Computed values

We ran PBEsol on trigonal MoP (molybdenum phosphide) (#156) and found that its mean density of states in a window of roughly ±0.4 eV centred on EF is 0.391 states/eV per atom. When monoclinic HfN2Ti (#10) is calculated with LDA, the mean density of states in a window of roughly ±0.4 eV centred on EF is 0.373 states/eV per atom. We ran SCAN on substitutional Hf on the La site (site 1 of 2) in orthorhombic Al11La3 (#71) (dopant: Hf, 16.7%) and found that its mean density of states in a window of roughly ±0.4 eV centred on EF is 0.377 states/eV per atom. When trigonal Al10MoW (#149) is calculated with rSCAN, the mean density of states in a window of roughly ±0.4 eV centred on EF is 0.176 states/eV per atom. When substitutional As on the S site (next to 3 V) in hexagonal S4VW (#187) (on 1 of 16 sublattice sites) is calculated with PBE+D3(BJ), the mean density of states in a window of roughly ±0.4 eV centred on EF is 0.370 states/eV per atom, the spin polarization near EF is -6.38 %, the total magnetization of the cell is 2.996 μB and the max. atomic spin moment ms is 0.653 μB. We ran r2SCAN on substitutional Hf on the Pa site in cubic Pa3Sb4 (#220) (on 1 of 12 sublattice sites) and found that its mean density of states in a window of roughly ±0.4 eV centred on EF is 2.084 states/eV per atom. When tetragonal GePb4Sn (#123) is calculated with r2SCAN, the mean density of states in a window of roughly ±0.4 eV centred on EF is 0.407 states/eV per atom. When Ga3AsN2 (I-4m2) is calculated with r2SCAN, the mean density of states in a window of roughly ±0.4 eV centred on EF is 0.065 states/eV per atom.